CaFeRuP2 (#119) by r2SCAN -> C11 289 GPa, C12 98.9 GPa, C13 47.6 GPa, C33 85.3 GPa, C44 74.6 GPa, C66 133 GPa
VOCl (#59) by r²SCAN+U+rVV10 -> G-modulus 29.3 GPa, Young's modulus 72.0 GPa, Poisson's ratio σ 0.23, density ρ 3.46 g/cm³, incompressibility K 31.2 GPa, universal anisotropy factor AU 4.1 [expt.: density = 3.44 g/cm³ (FeOCl type, 298 K, pycnometer)]
ScZr4Zn5 (#123) by r2SCAN -> imaginary part of the interband dielectric function at 0.5 eV 37, imaginary part of the interband dielectric function at 0.75 eV 41, imaginary part of the interband dielectric function at 1 eV 25, imaginary part of the interband dielectric function at 1.25 eV 24, imaginary part of the interband dielectric function at 1.5 eV 23, imaginary part of the interband dielectric function at 2 eV 26
MgHfN2 (#141) by GW (G0W0@r²SCAN) -> calculated lowest direct bandgap 1.93 eV, quasi-particle pole strength at the valence band top 0.78, Z_CBM 0.82, calculated band gap with SOC 1.86 eV, calculated minimum direct band gap with spin-orbit coupling 1.86 eV